Q: What does r2SCAN+SOC give for a Nb-for-Sc substitution (Nb$_\text{Sc}$) (next to 6 Ag, 2 Bi and 6 Sc) in BiAg$_{5}$Sc$_{6}$ (C2/m) (1 out of 12)?
A: The mean density of states in a window of roughly ±0.4 eV centred on E$_{F}$ is 0.804 states/eV per atom.

Task: estimate the DFT-r2SCAN result for AlPt$_{2}$Co$_{3}$ (P4/mmm).
Answer: cell volume per atom 13.0 Å^3/atom

Task: estimate the HSEsol result for a (110) film of RhIrW$_{2}$ (approximately 8 Å thick, with Co on the outermost Rh sites).
Answer: computed electronic band gap 0.00 eV

Task: estimate the DFT-r2SCAN result for In4GeS3 (Pmmn).
Answer: a 5.597 Å, b-axis lattice constant 8.665 Å, c lattice constant 8.585 Å, mass density 5.010 g/cc, mean nearest-neighbour distance 2.636 Å and minimum distance between any two atoms 2.597 Å

Task: estimate the DFT (LDA) result for Se substituting for Te (5-fold site) in TaCoTe2 (P21/c) (1 in 16) (remark: doubtful: it includes the strain energy of another functional's geometry).
Answer: substitutional energy -0.48 eV

Task: estimate the DFT-r2SCAN result for a neutral H interstitial in PtAgF6 (R-3) (32-atom cell, from the pure elements).
Answer: formation energy -1.66 eV

Task: estimate the DFT (LDA) result for Ni$_{5}$Nb$_{3}$Sb$_{5}$ (C2).
Answer: CBM effective mass 0.75 m_0

Task: estimate the DFT-HSE06 result for ZnMg$_{3}$Ba$_{4}$ (P4/mmm).
Answer: mean density of states in a window of roughly ±0.4 eV centred on E$_{F}$ 0.792 states/eV per atom

Q: What does DFT-r2SCAN give for Co$_{6}$PdMn (P$\bar{6}$m2)?
A: The ΔE$_{f}$ is 0.04 eV/atom.

Task: estimate the DFT-r2SCAN result for a neutral Nb vacancy in NbPtCu (P-6m2) (36-atom cell).
Answer: average displacement of first-nearest-neighbor atoms away from the defect site -0.046 Å and maximum host-atom displacement Δr$_{max}$ 0.224 Å

Task: estimate the BEEF-vdW result for LaCuAs (Cmcm).
Answer: computed electronic band gap 0.00 eV

Task: estimate the HISS result for a (001) slab of Ga$_{2}$RhMg$_{3}$ (Immm) (7.7-Å-thick slab).
Answer: electron work function 3.66 eV

Q: What does evGW0@PBEsol give for Ga2NP (P1)?
A: The computed electronic band gap is 1.17 eV.

Task: estimate the DFT (LDA) result for a Li-for-Pd substitution (Li$_\text{Pd}$) (site 3 of 5) in BiAu$_{3}$Pd$_{12}$ (P4/mmm) (1 out of 24) (remark: doubtful: it includes the strain energy of another functional's geometry).
Answer: substitutional energy -1.14 eV

Task: estimate the SG4 result for a Ge-for-As substitution (Ge$_\text{As}$) (3-fold site) in NiMoAs (P$\bar{6}$2m) (1 out of 9) (remark: doubtful: it includes the strain energy of another functional's geometry).
Answer: substitutional energy -0.12 eV

Task: estimate the HISS result for a (110) slab of Zr$_{2}$Ni$_{2}$Ge$_{3}$ (Cmcm) (7.6-Å-thick slab) (remark: doubtful: it includes the strain energy of another functional's geometry).
Answer: specific surface energy 2.03 J/m²

Q: What does DFT-r2SCAN give for a neutral vacant Tl site (Va$_\text{Tl}$) (6-fold site) in Tl$_{5}$Te$_{2}$Br (I4/mcm) (32-atom host supercell, chemical potentials taken from the elemental phases) (remark: doubtful: a label or description may not fit the structure that was computed)?
A: The formation energy is 1.09 eV.

Task: estimate the r2SCAN+SOC result for a Li-for-Zr substitution (Li$_\text{Zr}$) in ZrS (P4/nmm) (6.25% Li-doped).
Answer: mean density of states in a window of roughly ±0.4 eV centred on E$_{F}$ 0.511 states/eV per atom

Task: estimate the DFT-HSE06 result for a Bi-for-Sb substitution (Bi$_\text{Sb}$) in SnPt$_{5}$Sb (P4/mmm) (1 out of 4).
Answer: mean density of states in a window of roughly ±0.4 eV centred on E$_{F}$ 0.307 states/eV per atom

Q: What does LDA+SOC give for a (110) slab of PdCo$_{4}$Mn (P2/m) (4.4-Å-thick slab) (remark: doubtful: it includes the strain energy of another functional's geometry)?
A: The specific surface energy is 2.67 J/m².

Q: What does DFT-r2SCAN give for a (110) slab of Ga$_{4}$NiTi$_{5}$ (P4/mmm) (7.8-Å-thick slab)?
A: The electron work function is 4.08 eV.

Task: estimate the r2SCAN+D3(BJ)+SOC result for neutral antisite Te on the S sublattice (Te$_\text{S}$) (site 3 of 7) in W$_{2}$Ta$_{2}$S$_{7}$Te (P3m1) (36-atom host supercell, chemical potentials taken from the elemental phases).
Answer: formation energy 1.29 eV

Q: What does r2SCAN+D3(BJ) give for a Nb-for-Hf substitution (Nb$_\text{Hf}$) in 1T-HfTe$_{2}$ (1 out of 9)?
A: The mean density of states in a window of roughly ±0.4 eV centred on E$_{F}$ is 0.299 states/eV per atom.

Task: estimate the optB86b-vdW result for a sheet of MgI$_{2}$ (R$\bar{3}$m) (number of layers: 2).
Answer: electron affinity (EA) 2.93 eV

Q: What does SevenNet-l3i5 (machine-learned potential) give for WHf$_{2}$Si$_{2}$ (P4/mbm)?
A: The G$_{H}$ is 71.20 GPa, the VRH Young's modulus is 187.3 GPa, the stiffness matrix element C11 is 293.7 GPa, the stiffness matrix element C12 is 156.2 GPa, the stiffness matrix element C13 is 132.2 GPa and the stiffness matrix element C33 is 171.6 GPa.

Q: What does DFT (LDA) give for a neutral Sn vacancy (site 6 of 6) in CdSn6ZnO8 (Pm) (32-atom cell, from the pure elements) (remark: doubtful: it includes the strain energy of another functional's geometry)?
A: The formation energy is 2.14 eV.

Task: estimate the r2SCAN+rVV10 result for a neutral vacant S site (Va$_\text{S}$) (site 1 of 3) in Mo$_{3}$WS$_{6}$Te$_{2}$ (P$\bar{6}$m2) (36-atom host supercell, chemical potentials taken from the elemental phases).
Answer: formation energy 3.51 eV

Q: What does r2SCAN+rVV10 give for NiCo$_{6}$Fe$_{2}$Y$_{3}$ (C2/m)?
A: The mean density of states in a window of roughly ±0.4 eV centred on E$_{F}$ is 0.815 states/eV per atom, the spin polarisation of the electronic states near the Fermi level is -50.29 % and the maximum spin magnetic moment on a single atom is 2.851 Bohr magnetons.

Q: What does vdW-DF2 give for SnMo$_{3}$S$_{6}$Se$_{2}$ (P3m1)?
A: The mean density of states in a window of roughly ±0.4 eV centred on E$_{F}$ is 0.078 states/eV per atom.

Task: estimate the PET-OMat-S (machine-learned potential) result for Pd$_{2}$Ni$_{3}$Ir (Amm2).
Answer: isotropic aggregate V$_{S}$ 2.225 km s⁻¹ and Debye characteristic temperature from elastic data 316.0 K

Task: estimate the SCAN+rVV10 result for a (010) film of BaSi2 (about 8 Å thick).
Answer: electron affinity (EA) 3.53 eV

Q: What does SOGGA give for Sn5S6 (C2/m) (remark: doubtful: it includes the strain energy of another functional's geometry)?
A: The ΔE$_{f}$ is -0.42 eV/atom.